Calculated properties

Calculations on CrAg3S4 (No. 215) with MACE-MPA-0 (machine-learned potential) (remark: without LO-TO splitting) yield a top optical phonon of 356 cm⁻¹.

Calculations on V2CoNi3 (P4/mmm) with PET-OMat-S (machine-learned potential) (remark: without LO-TO splitting) yield a top optical phonon of 277 cm⁻¹.

With rVV10, we obtain for bromoform (CHBr3) (No. 173) (at 1.5 GPa) (remark: without LO-TO splitting) a top optical phonon of 3074 cm⁻¹.

Calculations on Ba2SrCl6 (No. 189) with vdW-DF3-opt2 (remark: without LO-TO splitting) yield a top optical phonon of 233 cm⁻¹.

With GAM, we obtain for Mg2Hg2S3Se (Cmm2) (remark: without LO-TO splitting) a top optical phonon of 310 cm⁻¹.

Calculations on IrCo6Ti5 (No. 65) with PBEsol (remark: without LO-TO splitting) yield a top optical phonon of 330 cm⁻¹.

With LDA, we obtain for I3F (No. 36) (remark: without LO-TO splitting) a top optical phonon of 318 cm⁻¹.

With PBEsol, we obtain for Fe9Co2Pd (No. 123) (remark: without LO-TO splitting) a top optical phonon of 308 cm⁻¹.

With SevenNet-l3i5 (machine-learned potential), we obtain for Ni2VTaO6 (R3) (remark: without LO-TO splitting) a top optical phonon of 724 cm⁻¹.

With PBEsol, we obtain for rhombohedral Lu6MoO12 (remark: without LO-TO splitting) a top optical phonon of 752 cm⁻¹.

With rev-vdW-DF2, we obtain for SrPbZn2O2S2 (No. 156) (remark: without LO-TO splitting) a top optical phonon of 569 cm⁻¹.

Calculations on PbCdSnTe3 (No. 44) with PET-OMat-S (machine-learned potential) (remark: without LO-TO splitting) yield a top optical phonon of 109 cm⁻¹.